Calculated properties

PBE run on HfZrGe2O8 (space group Cmm2) finished: mass per unit volume = 6.628 g/cc, average nearest-neighbor distance = 1.956 Å, cell length a = 6.614 Å, cell length b = 6.623 Å, length of lattice vector c = 6.211 Å, average Ge-site bond length (6 nearest neighbors) = 1.947 Å
PBE0 run on B1 NaCl finished: calculated min. direct gap = 7.329 eV; vs measured: band gap = 8.7 eV (single crystal, direct)
PW91 run on CaH2O2, isolated sheet finished: softest optical mode frequency at q = 0 (negative if unstable) = 236.6 cm⁻¹
r2SCAN run on CaMg2N2 (space group P-3m1) finished: C13 = 56.58 GPa, C33 = 193.3 GPa, C44 = 97.83 GPa, Poisson's ratio (Hill) = 0.201, polycrystalline longitudinal sound velocity = 8.685 km s⁻¹, S-wave velocity of the polycrystalline material = 5.312 km s⁻¹
PBE run on Ni3Ag (space group Cmmm) (remark: doubtful: it includes the strain energy of another functional's geometry) finished: ΔH_f = 0.27 eV/atom
PET-OMat-S (machine-learned potential) run on In2GaAlAs4 (space group Fmm2) finished: mean atomic volume = 26.5 A^3/atom
LDA (VWN) run on AlN (space group Fm-3m) (remark: doubtful: it includes the strain energy of another functional's geometry) finished: energy difference ΔE with respect to the zincblende phase = 74.85 meV/atom
CHGNet 0.3.0 (machine-learned potential) run on perovskite RbMnF3 (space group Pm-3m), -2% biaxial strain in the (001) plane finished: mean atomic volume = 15.5 A^3/atom
AM05 run on infinite-layer CaCuO2 finished: ΔH_f = -1.89 eV/atom
SevenNet-0 (machine-learned potential) run on SnBi2Te4, isolated sheet finished: average in-plane Young's modulus of the sheet = 39.69 N/m
r2SCAN run on Zn4Te3Se (space group P-43m) finished: mean atomic volume = 27.1 A^3/atom
MEAM (force field) run on Mg (space group Im-3m) finished: K_0 = 38 GPa; vs measured: Mg (P63/mmc): bulk modulus = 35.6 GPa (polycrystal)